Simulation summary

According to HSE, monoclinic VP2 (vanadium diphosphide) (C2/m) (r2SCAN structure, axes b < c < a) (remark: its Fermi surface is small, so slight doping could change this greatly) has an average carrier speed at the Fermi level of 4.26 ×10⁵ m/s.